{"compound": "trigonal Ta₄Zr₂C₃", "space_group": "P31m, trigonal", "system": "on the lattice of Ta4Nb2C3", "method": "GGA-PBEsol", "density of states within about 0.2 eV of the Fermi level [states/eV per atom]": 0.690}
{"compound": "IrPTe", "space_group": "P213", "method": "SOGGA11", "remark": "without LO-TO splitting", "highest zone-center phonon [cm⁻¹]": 382}
{"compound": "CsGeO6I", "space_group": "P312", "method": "GGA-PBEsol", "bulk modulus [GPa]": 58}
{"compound": "Ca2GaSbO6", "space_group": "I4/m", "method": "GGA-PBEsol", "volume [Å³ per atom]": 11.5}